PET-OMAD-S (machine-learned potential) predicts that Tl₂PtBr₄Cl₂ (I4/mmm, No. 139) has a highest Gamma-point phonon wavenumber of the calculated cell of 331.0 cm⁻¹. DFT-PBEsol gives Sr₂WO₅ (C2/c, No. 15) (+2.4% biaxial strain in the (001) plane) a highest Gamma-point phonon wavenumber of the calculated cell of 924.0 cm⁻¹, an elastic strain energy of 6.076 meV atom⁻¹ and an average in-plane normal stress (+ tensile, − compressive) of 2.829 GPa. DFT-r2SCAN predicts that K2BaMoWO8 (R3m) has a highest Gamma-point phonon wavenumber of the calculated cell of 951.4 cm⁻¹. DFT-HSE06 gives Ag₂GaBSe₄ (I4̄, No. 82) a highest Gamma-point phonon wavenumber of the calculated cell of 562.0 cm⁻¹. MACE-MPA-0 (machine-learned potential) gives Co₄Ag (Immm, No. 71) a highest Gamma-point phonon wavenumber of the calculated cell of 247.3 cm⁻¹. PET-OMat-S (machine-learned potential) predicts that CuAgB₂S₂Se₂ (C2, No. 5) has a highest Gamma-point phonon wavenumber of the calculated cell of 624.7 cm⁻¹ and an alloy formation enthalpy from the I212121 parent compounds CuBSSe and AgBSSe of 26.82 meV atom⁻¹. PET-OMat-S (machine-learned potential) predicts that HfIr (Cmmm) has a highest Gamma-point phonon wavenumber of the calculated cell of 174.1 cm⁻¹. DFT-HSE06 predicts that Li₃SbSe₂S₂ (Fmm2, No. 42) has a highest Gamma-point phonon wavenumber of the calculated cell of 379.3 cm⁻¹ and an alloy formation enthalpy from the I4̄2m parent compounds Li₃SbS₄ and Li₃SbSe₄ of 3.436 meV atom⁻¹. PET-OMat-S (machine-learned potential) predicts that HfCdGa₂ (C2/m, No. 12) has a highest Gamma-point phonon wavenumber of the calculated cell of 184.4 cm⁻¹. DFT-r2SCAN gives Be₄SeO₃ (P4̄3m, No. 215) a highest Gamma-point phonon wavenumber of the calculated cell of 956.5 cm⁻¹ and an alloy formation enthalpy from the F4̄3m parent compounds BeSe and BeO of 451.9 meV atom⁻¹. DFT-r2SCAN gives Ba₃Sr₃P₃ICl₂ (Cm, No. 8) a highest Gamma-point phonon wavenumber of the calculated cell of 248.9 cm⁻¹ and an alloy formation enthalpy from the R3m parent compounds BaSrPCl and BaSrPI of 15.8 meV atom⁻¹. MACE-MPA-0 (machine-learned potential) predicts that LaRhSi₃ (Fmm2, No. 42) has a highest Gamma-point phonon wavenumber of the calculated cell of 376.8 cm⁻¹. DFT-HSE06 predicts that La₄Se₃S₃ (Pmc2₁, No. 26) has a highest Gamma-point phonon wavenumber of the calculated cell of 281.6 cm⁻¹ and an alloy formation enthalpy from the Pnma parent compounds La₂S₃ and La₂Se₃ of 12.47 meV atom⁻¹. EAM (force field) predicts that NiPt₃Al (Cm, No. 8) has a highest Gamma-point phonon wavenumber of the calculated cell of 295.4 cm⁻¹ and an alloy formation enthalpy from the I4/m parent compounds Ni₄Al and Pt₄Al of -81.00 meV atom⁻¹. MACE-MPA-0 (machine-learned potential) gives Cs₂TaOBrCl₄ (I4mm, No. 107) a highest Gamma-point phonon wavenumber of the calculated cell of 901.0 cm⁻¹ and an alloy formation enthalpy from the I4mm parent compounds Cs₂TaOCl₅ and Cs₂TaOBr₅ of -0.808 meV atom⁻¹. DFT-r2SCAN gives Zn₂AlIn₃O₈ (R3̄m, No. 166) a highest Gamma-point phonon wavenumber of the calculated cell of 635.6 cm⁻¹ and an alloy formation enthalpy from the Fd3̄m parent compounds ZnAl₂O₄ and ZnIn₂O₄ of 53.41 meV atom⁻¹. DFT-HSE06 gives cinnabar-type mercury selenide (P3₁21, No. 152) (on the lattice of CdSe) a highest Gamma-point phonon wavenumber of the calculated cell of 225.9 cm⁻¹. DFT-r2SCAN gives LiBa2CuO4 (P4/mmm) a highest Gamma-point phonon wavenumber of the calculated cell of 546.1 cm⁻¹. BEEF-vdW predicts that tin monoxide (Pca2₁, No. 29) has a highest Gamma-point phonon wavenumber of the calculated cell of 480.8 cm⁻¹. DFT-r2SCAN predicts that ZnHg3Se2STe (Pm) has a highest Gamma-point phonon wavenumber of the calculated cell of 280.3 cm⁻¹ and an alloy formation enthalpy from the Pm parent compounds Hg₄Se₂STe and Zn₄Se₂STe of 7.617 meV atom⁻¹. DFT-PBEsol gives Sn6SiGe3 (R3m) a highest Gamma-point phonon wavenumber of the calculated cell of 352.2 cm⁻¹ and an alloy formation enthalpy from the R3m parent compounds Sn₃Ge₂ and Sn₃Si₂ of -0.578 meV atom⁻¹. rVV10 predicts that rock-salt germanium selenide has a highest Gamma-point phonon wavenumber of the calculated cell of 98.65 cm⁻¹. MACE-MPA-0 (machine-learned potential) predicts that Pt2B (Pnnm) has a highest Gamma-point phonon wavenumber of the calculated cell of 605.3 cm⁻¹. AM05 gives LaYV₂O₈ (I4̄m2, No. 119) a highest Gamma-point phonon wavenumber of the calculated cell of 889.8 cm⁻¹.